beta-Si3N4 (P63/m), As on N's site, charge -3, spin 1/2, on the N site with 3 Si at a mean 1.74 Å, about C1 symmetry, nucleus: Si with 4 N at 1.75 to 1.79 Å, 2.63 Å from the atom with the most spin by HSE06 hybrid DFT (remark: this charge is never the stable one; the isotropic part lacks core polarization) -> ²⁹Si HFC A$_{xx}$ (principal value of smallest magnitude) -17.1 MHz, ²⁹Si hyperfine parameter A$_2$ (principal values ordered by magnitude) -17.6 MHz, ²⁹Si A-tensor eigenvalue of greatest magnitude -26.2 MHz
amorphous Si4O5N2, reaction Si-N + HF → Si-F + H-N of one molecule with one Si-N bond, at one 1.62 Å bond picked for a low transition state, with the attacked Si bonded to 3 N and 1 O, and the leaving N to 2 Si at an angle of 142° to the bond by transition-state theory on r2SCAN+rVV10 (remark: not checked against measurements; a learned potential made the glass; the highest of 3 saddles; rough, as the saddle's unstable mode wasn't resolved; the attacked bond doesn't fully break; a higher saddle may lie on the way; no tunnelling or back reaction) -> log₁₀ A (pre-exponential factor A in s⁻¹, with zero-point correction, 900 °C) 12.2
the gas-phase dissociative electron attachment e⁻ + TiCl(OEt) → Ti(OEt)⁻ + Cl by PBE0-D3(BJ)//ωB97X-D3(BJ) (remark: not checked against measurements) -> thermochemical reaction threshold ΔE(0 K) 4.61 eV
bare W(110) slab, C atom (bonded to H, O and 2 C) of intact adsorbed iPrOH, coverage 0.88 per nm² by RPBE ΔSCF on r2SCAN+rVV10 geometries (remark: not checked against measurements) -> core-level C 1s binding-energy shift (relative to C bonded to H, O and 2 C in gaseous iPrOH, after adding the adsorbate-free surface's work function) -0.70 eV
gas-phase dissociation Si(nPr)Cl3⁻ → Si(nPr)Cl2⁻ + Cl by ωB97M-V//ωB97X-D3(BJ) (remark: not checked against measurements) -> energy change on dissociation at 0 K 2.83 eV
amorphous HfO$_2$ surface bearing 6.7 OH groups per nm², reaction O-H* + Hf(NO3)4 → O-Hf(NO3)3* + HNO3, 1.19 nm² cell, gas at 10 Pa by transition-state theory on HSE06-D3(BJ)//r2SCAN+rVV10 (remark: r2SCAN+rVV10 missed its lab check on sticking probabilities; a lower, reacted state exists; one patch of a glass that a learned potential made) -> Arrhenius activation energy of the reaction from the adsorbed state at 250 °C 1.00 eV, lg(k/s⁻¹) for the reaction starting from the adsorbed state, 250 °C 3.4, log10 of the reverse rate constant in s⁻¹ at 250 °C 9.7, log10 of the reactive sticking probability at 250 °C 0.0
amorphous In-Zn oxide (In:Zn = 5:1), In atom (bonded to 5 O; 2.93 Å from the defect) at interstitial H (charge -1; as H on metal; nearest metals In at 1.9 Å, In at 2.0 Å, In at 2.7 Å, In at 2.9 Å and In at 3.4 Å) by r2SCAN meta-GGA (remark: not checked against measurements; a learned potential made the glass; usually not the lowest form at this charge; includes a lasting rearrangement of the glass; without the cell's charged background, about 0.2 eV higher per unit of positive charge; with the core hole its sign may differ) -> In 1s XPS binding energy shift (initial-state approximation) referenced to the mean of all In sites in the defect-free film 0.34 eV, initial-state In 1s core-level binding energy shift relative to the same atom in the defect-free structure 0.07 eV
Al3Nb (I4/mmm), Nb vacancy, D022 structure by RPBE + dilute-defect thermodynamics (remark: the same calculation in r2SCAN missed its lab check on diffusion in compounds) -> apparent defect formation energy at 300 °C, stoichiometric composition 1.62 eV, effective formation energy at 300 °C with 0.2 at.% excess Al 0.00 eV, effective formation energy at 300 °C with 0.2 at.% excess Nb 2.84 eV
gallium zinc oxide (amorphous, 1 Ga per 1 Zn), O atom (bonded to 2 Ga and 1 Zn; 3.82 Å from the defect) at interstitial H (charge +1; as a hydroxyl; nearest metals Zn at 2.3 Å, Zn at 2.4 Å, Zn at 2.5 Å, Zn at 2.8 Å and Zn at 3.2 Å) by HSE06 on r2SCAN geometries (remark: such values missed their lab check; a learned potential made the glass) -> ¹⁷O quadrupole coupling C_Q (eQV_zz/h) 5.49 MHz
Ru(0001) (clean surface), reaction TiCl4 → TiCl3* + Cl* at a full inhibitor layer of acetylacetone (enol) (bound by Hacac → C5H7O2* + ½ H2; 2.5 per nm²), less one molecule per cell,, 1.57 nm² cell, gas at 10 Pa by transition-state theory on r2SCAN+rVV10 (remark: not checked against measurements; from a constrained structure, not a true saddle; other bonds change too; with estimated vibrations) -> log10 of the reverse rate constant in s⁻¹ at 250 °C 12.2, log10 of the reactive sticking probability at 250 °C 0.0
H⁺ fragment ion production via e⁻ + IrH$_2$F$_2$ → IrHF$_2$ + H⁺ + 2e⁻ in the gas phase by CCSD(T)//ωB97X-D3(BJ) (remark: not checked against measurements) -> thermochemical reaction threshold ΔE(0 K) 16.16 eV
amorphous InGaZnO_x (In/Ga/Zn molar ratio 3/2/1), In atom (bonded to 6 O; 2.94 Å from the defect) at an O vacancy holding two H (charge +2; as one H on metal and a hydroxyl; the missing O was bonded to 2 In, 1 Ga and 1 Zn; nearest metals Ga at 1.9 Å, Zn at 2.4 Å, In at 2.7 Å, In at 3.0 Å and In at 3.7 Å) by r2SCAN meta-GGA (remark: such values missed their lab check, which had only other elements; a learned potential made the glass) -> C_Q (e²qQ/h) of ¹¹⁵In 173 MHz, quadrupolar asymmetry parameter η$_Q$ 0.21
zinc-blende carborundum, lead substituting for carbon, neutral by HSE06 (partly with r2SCAN force constants) + T-matrix and Boltzmann transport (remark: the same calculation in r2SCAN missed its lab check) -> defect density threshold for 10% suppression of κ$_{ph}$ at T = 300 K 1.9e+18 cm^-3, defect density threshold for 50% suppression of κ$_{ph}$ at T = 300 K 3e+19 cm^-3
Ti–Hf pair (neutral atoms, isolated), lowest electronic state found, spin-unrestricted by scalar-relativistic ωB97M-V (remark: unlike r2SCAN's) -> twice the total spin projection (2S_z) at 1.3 Å 2, twice the total spin projection (2S_z) at 1.4 Å 2, twice the total spin projection (2S_z) at 1.5 Å 2, twice the total spin projection (2S_z) at 1.6 Å 2
gaseous BMe2(iPr) by PBE0-D3(BJ) -> μ 0.09 D, HOMO eigenvalue -7.80 eV, calculated HOMO–LUMO gap 7.53 eV, ZPVE 446.9 kJ/mol, entropy at 298 K and standard pressure 387 J/(mol K), harmonic wavenumber of the strongest infrared band 1327 cm⁻¹
CoCl$_2$(10$\bar{1}$4) + 1 CoCl$_2$ unit, reaction Co* + Cl* + CH4(g) → Co(CH3)* + HCl(g) at the added Co atom (originally bonded to 4 Cl), 1.49 nm² cell by r2SCAN+rVV10 (remark: not checked against measurements; another spin state is close in energy) -> ligand uptake energy (negative = exothermic) 1.81 eV